First-principles data

According to HSE06@PBE, AuCs₃S in P6₃/mmc, No. 194 has a calculated smallest direct gap of 2.722 eV.
At the DFT-PBEsol level, CuCdO₂ in P4/mmm, No. 123 shows an elastic Debye temperature of 341.4 K.
At the r2SCAN+rVV10 level, Ga₂YN₃ in P3̄m1, No. 164 (remark: doubtful) shows a hole mass (harmonic mean over directions) of 0.714 m_e.
At the rev-vdW-DF2 level, TaBiSn₂O₆ in Pmm2, No. 25 shows a mean electron mass of 0.60 electron masses.
According to HSE03, Li2BiNbO6 in Fm-3m (on the lattice of Li2TaNbO6) has a calculated smallest direct gap of 2.999 eV.
At the DFT-PBE level, W₃CsO₉ in P6/mmm, No. 191 (+1% uniaxial strain along [0001]) shows a density of states within about 0.4 eV of the Fermi level of 0.122 states/eV per atom.
According to DFT-PBE, a freestanding sheet of BiSb₃Se₄Te₂ (-1.6% biaxial strain in its plane) has an ionization potential of 5.51 eV.
According to PBE+SOC, Li₆CSe in P6̄m2, No. 187 has a density of states within about 0.2 eV of the Fermi level of 0.100 states/eV per atom.